First-principles data

a Ge dangling bond (backed by three O) with added NH2 near the interface of GeO2 on Ge(001) (d_int = 3.6 Å (in a-GeO2, from interface #2)) was studied in r²SCAN (remark: one site in one model; a nearby site is lower; a lower state of another sort isn't counted; the site was built around H, so may be tight; a lower structure may be missing; not checked against measurements), where its passivation reaction energy (negative if exothermic) exchanging atoms with N2 molecules and H2 molecules (Fermi level at mid-gap of Ge) equals -2.08 eV and its passivation reaction energy (negative if exothermic) from NH3, releasing 1/2 H2 (Fermi level at mid-gap of Ge) equals -1.09 eV.
a Si dangling bond (backed by two O and one Si) with added NH2 near the interface of SiO2 on Si(001) (model 2) (0.9 Å into the amorphous SiO2 from interface 1) was studied in HISS (remark: one site in one model; the defect moves or rebonds away from this site; the site was built around H, so may be tight; a lower structure may be missing; its depth differs with its charge; not checked against measurements), where its passivation reaction energy (negative if exothermic) exchanging atoms with N2 molecules and H2 molecules (Fermi level at mid-gap of Si) equals -1.81 eV and its passivation reaction energy (negative if exothermic) from NH3, releasing 1/2 H2 (Fermi level at mid-gap of Si) equals -0.58 eV.
Within r²SCAN, an interfacial O-vacancy–NH complex at the Al2O3/Si(001) heterojunction (0.2 Å inside the amorphous Al2O3 layer from interface 1, the top (001) Si face) (remark: one site in one model; not checked against measurements) is found to have a passivation reaction energy (negative if exothermic) exchanging atoms with N2 molecules and H2 molecules (Fermi level at mid-gap of Si) of -2.07 eV and a passivation reaction energy (negative if exothermic) from NH3, releasing H2 (Fermi level at mid-gap of Si) of -1.08 eV.